Within r²SCAN, the (101) facet of CaCu2Si2 (I4/mmm) is found to have a surface energy σ of 1.29 J/m².
EuF36Ga8HfIn2 (C2) was studied in r²SCAN, where its crystallographic density Dx equals 4.79 g/cm^3, its energy above the convex hull of competing phases equals 52 meV per atom, its E_coh equals 4.46 eV per atom and its electronic DOS g(EF) equals 0.15 per eV per atom.
Within r²SCAN, Ni3ZnB2 (C2/m) is found to have a crystallographic density Dx of 7.93 g/cm^3, an energy above the convex hull of competing phases of -14 meV per atom, an E_coh of 4.93 eV per atom and an electronic DOS g(EF) of 0.31 per eV per atom.
Within r²SCAN+rVV10, GeHf2InTe2 (P63/mmc) is found to have a B0 of 58 GPa.
Within r²SCAN, against HSE06's band edges, Be on Al's site in Al3HS4 (C2) is found to have a donor depth below Ec of 2.07 eV.
Within RPBE, the (10-11) facet of Al8Ca2Fe9 (R-3m) (remark: on (10−11), next to Al, Ca and Fe) is found to have a DFT-RPBE N2 dissociation barrier starting from the gas-phase molecule of 0.61 eV, a dissociation barrier of adsorbed N2 (RPBE) of 1.39 eV and an ETS for N2 dissociation in RPBE of 0.61 eV.
ordered CaHf0.25Ti0.75O3 (P21/c) was studied in Slack's formula on r²SCAN's elastic constants, where its κ_lat at room temperature from Slack's equation equals 9.9 W/mK.
VF5 (P-4) was studied in HSE06, where its computed Eg (direct) equals 4.88 eV.